## baddeleyite-type HfO2, W_Hf-S_O pair, most stable configuration of each charge state
DD-r2SCAN results
remark: not checked against measurements
lowest principal value of the elastic dipole (positive if it expands the crystal) (charge +2, Fermi level at the valence band top): -9.0 eV
middle principal value of the elastic dipole (positive if it expands the crystal) (charge +2, Fermi level at the valence band top): -0.8 eV
highest principal value of the elastic dipole (positive if it expands the crystal) (charge +2, Fermi level at the valence band top): 15.5 eV

## α-cristobalite SiO2(101) with 4.9 single silanols per nm², band of the antisymmetric deformation of CH3 bonded to C (2 modes per cell) at the reacting site after the step O-H* + Hf(MeCp)2Me(OMe) → O-Hf(MeCp)Me(OMe)* + MeCpH, 1.6 nm² cell
r2SCAN+rVV10 results
remark: such values missed their lab check in r2SCAN+rVV10; the product may have lower forms
harmonic wavenumber of the band's lowest mode: 1470 cm-1
harmonic wavenumber of the band's highest mode: 1493 cm-1
harmonic wavenumber (as seen by a field normal to the surface): 1480 cm-1
harmonic wavenumber (as seen by a field parallel to the surface): 1485 cm-1